DFT results

Within r2SCAN+U, hexagonal CsNiF3 [P63/mmc] (at 300 K) is found to have a median velocity of phonons carrying heat along the best-conducting direction of 4.7 km s⁻¹ and a median relaxation time τ of the heat carriers in the direction of maximum thermal conductivity of 3.4 ps.

Within r2SCAN, Zr2N2S [P-3m1] (at 600 K) is found to have a median speed of the phonons responsible for heat conduction along the hardest heat-flow direction of 2.4 km s⁻¹ and a median τ of heat-carrying phonons along the direction of lowest κ of 5.4 ps.